1. (101) Hf15SiO32 surface (space group P1, #1), same orientation, cut at a different position: r²SCAN+rVV10 surface energy 1.52 J/m²
2. TaCo2B (space group P21/c): DFT (r2SCAN) largest atomic moment 1.21 μB, magnetisation 0.00 T, size of the spin polarisation at Fermi level 0.00 %, lead of parallel spins over the best other order -28 meV per magnetic atom